Calculated properties

Q: What does PBEsol give for CoAl3 [P42/mnm]?
A: The electronic density of states near the Fermi level (within about 0.4 eV) is 0.309 states/eV per atom, the Voigt–Reuss–Hill shear modulus is 79.25 GPa, the VRH Young's modulus is 194.4 GPa, the elastic tensor component C11 is 239.9 GPa, the elastic tensor component C12 is 61.12 GPa and the elastic tensor component C13 is 80.02 GPa.

Q: What does r²SCAN give for neutral Nᵢ in Ir₃B₂ [Fdd2] (30 atoms per supercell)?
A: The electronic density of states near the Fermi level (within about 0.4 eV) is 0.450 states/eV per atom.

Task: estimate the rev-vdW-DF2 result for Ca_Mg (next to 3 Ag, 4 Au, 6 Mg and 1 Rh) in AgAu₂RhMg₄ [R-3m] (on 1 of 16 sublattice sites).
Answer: electronic density of states near the Fermi level (within about 0.4 eV) 0.344 states/eV per atom

Q: What does v2-sregTM give for a neutral Ba vacancy in Ba2Pd3AgIn4 [C222] (30-atom cell)?
A: The electronic density of states near the Fermi level (within about 0.4 eV) is 0.566 states/eV per atom.

Q: What does HSE06 give for AlMo₄Nb₂Ti [C2/m] (remark: doubtful: the average over energy may be far from the value at the Fermi level itself, and can even change the other way)?
A: The electronic density of states near the Fermi level (within about 0.4 eV) is 0.730 states/eV per atom.

Task: estimate the r²SCAN result for W₃Ti₂C₂N₃ [P3m1].
Answer: electronic density of states near the Fermi level (within about 0.4 eV) 0.295 states/eV per atom and spin polarization P close to the Fermi level -11.19 %

Q: What does LDA give for neutral Nᵢ in Al₃PtRu₂ [Cmmm] (24 atoms per supercell)?
A: The electronic density of states near the Fermi level (within about 0.4 eV) is 0.172 states/eV per atom.

Task: estimate the r²SCAN result for Al₂Ag₆La [P4/mmm].
Answer: electronic density of states near the Fermi level (within about 0.4 eV) 0.404 states/eV per atom

Q: What does r2SCAN+SOC give for PtNb₆B₇ [C2/c] (widely separated impurity pair)?
A: The electronic density of states near the Fermi level (within about 0.4 eV) is 0.331 states/eV per atom.

Q: What does HISS give for Ca2Zn3Ga4Sn [C222]?
A: The electronic density of states near the Fermi level (within about 0.4 eV) is 0.173 states/eV per atom.

Task: estimate the r2SCAN+D3(BJ)-ATM result for Ce substituting for Ti in epsilon-Ti2N [P42/mnm] (12.5% Ce).
Answer: electronic density of states near the Fermi level (within about 0.4 eV) 0.741 states/eV per atom

Task: estimate the WC result for neutral V_Pd (site 4 of 4) in Sn₂AuPd₉ [P4/mmm] (24 atoms per supercell).
Answer: electronic density of states near the Fermi level (within about 0.4 eV) 0.738 states/eV per atom

Task: estimate the PBEsol result for neutral Oᵢ in IrLi₆KO₆ [R-3m] (28 atoms per supercell).
Answer: electronic density of states near the Fermi level (within about 0.4 eV) 0.291 states/eV per atom, spin polarization P close to the Fermi level -61.95 %, total spin moment ms of the cell 4 μB and maximum spin magnetic moment on a single atom 1.044 μB

Task: estimate the PBEsol result for neutral Oᵢ in Co₃Ti₅ [P6₃/mcm] (32 atoms per supercell).
Answer: electronic density of states near the Fermi level (within about 0.4 eV) 1.091 states/eV per atom

Q: What does PBEsol give for Co₃Nb₄ [P6/mmm]?
A: The electronic density of states near the Fermi level (within about 0.4 eV) is 1.086 states/eV per atom.

Q: What does r2SCAN+D3(BJ) give for neutral V_Se (site 3 of 7) in Ta₂Hf₂Se₇Te [Pm] (24 atoms per supercell)?
A: The electronic density of states near the Fermi level (within about 0.4 eV) is 0.284 states/eV per atom.

Q: What does HSE06 give for SnCd₄S₄Se [Cm] (remark: doubtful: the average over energy may be far from the value at the Fermi level itself, and can even change the other way)?
A: The electronic density of states near the Fermi level (within about 0.4 eV) is 0.068 states/eV per atom.

Q: What does PBEsol give for Au substituting for Zn in Nb4ZnC2P [P-6m2] (1 in 4)?
A: The electronic density of states near the Fermi level (within about 0.4 eV) is 0.330 states/eV per atom.

Q: What does PBEsol give for Mg4YAg [Pmma]?
A: The electronic density of states near the Fermi level (within about 0.4 eV) is 0.508 states/eV per atom.

Q: What does HSE06 give for Fe_Co (next to 5 Co, 2 Nb and 6 Ti) in Co₆NbTi₅ [C2/m] (on 1 of 12 sublattice sites)?
A: The electronic density of states near the Fermi level (within about 0.4 eV) is 0.493 states/eV per atom.

Task: estimate the r²SCAN result for Ti2Cu3Si [P63/mmc].
Answer: electronic density of states near the Fermi level (within about 0.4 eV) 0.506 states/eV per atom, spin polarization P close to the Fermi level 11.25 %, Voigt–Reuss–Hill shear modulus 94.43 GPa, VRH Young's modulus 236.7 GPa, elastic tensor component C11 289.9 GPa and elastic tensor component C12 101.3 GPa

Task: estimate the HSE06 result for Pt_Ag in AgIrRu₆ [P4/mmm] (on 1 of 4 sublattice sites).
Answer: electronic density of states near the Fermi level (within about 0.4 eV) 0.836 states/eV per atom

Q: What does r²SCAN give for neutral V_Ta in W₄Ta [I4/m] (25 atoms per supercell)?
A: The electronic density of states near the Fermi level (within about 0.4 eV) is 0.523 states/eV per atom.

Q: What does r²SCAN give for Ga_Al (site 1 of 6) in Al₆Cu₃Rh [P3m1] (on 1 of 18 sublattice sites)?
A: The electronic density of states near the Fermi level (within about 0.4 eV) is 0.179 states/eV per atom.

Task: estimate the vdW-DF2 result for neutral Co_La in NiCoLa [P-6m2] (24 atoms per supercell).
Answer: electronic density of states near the Fermi level (within about 0.4 eV) 1.328 states/eV per atom, spin polarization P close to the Fermi level -23.82 %, total spin moment ms of the cell 4.538 μB and maximum spin magnetic moment on a single atom 1.854 μB

Q: What does PBEsol give for neutral V_Sb in Ga₃Sc₁₀Sb₃ [P-62m] (32 atoms per supercell)?
A: The electronic density of states near the Fermi level (within about 0.4 eV) is 0.900 states/eV per atom.

Q: What does r²SCAN give for neutral Hᵢ in Sc₈As₃Te₄S [R-3m] (32 atoms per supercell)?
A: The electronic density of states near the Fermi level (within about 0.4 eV) is 0.433 states/eV per atom.

Task: estimate the PBEsol result for In_Pd (site 2 of 4) in Zn₂Pd₉Hf [P4/mmm] (on 1 of 36 sublattice sites).
Answer: electronic density of states near the Fermi level (within about 0.4 eV) 0.730 states/eV per atom

Task: estimate the r2SCAN+rVV10 result for a neutral Te vacancy in TaW3Se6Te2 [P-6m2] (36-atom cell).
Answer: electronic density of states near the Fermi level (within about 0.4 eV) 0.218 states/eV per atom

Task: estimate the PBEsol result for Cu₁₀MgSr [Pmmm].
Answer: electronic density of states near the Fermi level (within about 0.4 eV) 0.334 states/eV per atom

Task: estimate the PBEsol result for Nb₂BAs [P6₃/mmc].
Answer: electronic density of states near the Fermi level (within about 0.4 eV) 0.300 states/eV per atom

Task: estimate the r²SCAN result for Cu_Co (8-fold site) in Co₅Si₃ [P6₃/mcm] (on 1 of 20 sublattice sites) (remark: doubtful: the cells may be in different spin or electronic states, so their differences needn't come from the stated change).
Answer: electronic density of states near the Fermi level (within about 0.4 eV) 0.486 states/eV per atom, spin polarization P close to the Fermi level -40.12 %, total spin moment ms of the cell 17.66 μB and maximum spin magnetic moment on a single atom 1.280 μB